First-principles data

At the PBEsol level, a N-on-O substitution (N$_{O}$) in cuprite Cu$_2$O (1-in-8 replacement) shows a substitution energy of 2.3 eV. According to BLYP, a (010)-oriented surface of orthorhombic ordered Zr$_{0.5}$Ti$_{0.5}$Si (Pmc2$_1$, orthorhombic) (15.4 Å thick film) (remark: doubtful: it includes the strain energy of another functional's geometry) has a surface energy γ of 1.7 J/m2. According to PBEsol, a (100)-oriented surface of monoclinic Ag1 Au3 Pd2 (C2/m, monoclinic) (11.6 Å thick film) has a work function of 5.3 eV. At the PBEsol level, Se substituting for Te (next to 1 La and 4 Lu) in a sheet of LuLaTe6 (under +2.4% of biaxial strain in its plane, 16.7% Se) shows a cell length a of 4.410 angstrom, a thickness d from the bottommost to the topmost atom of 8.749 angstrom, an average distance from the dopant site to its 5 nearest neighbors of 3.173 angstrom and a relative change in area per atom of 0.000 %.